Computed values

According to DFT-r2SCAN, indium at the lead position in PbPd₂Sc₂ in P4/mbm (substitution level 1/6) has an electronic density of states near the Fermi level (within about 0.4 eV) of 0.527 states/eV per atom.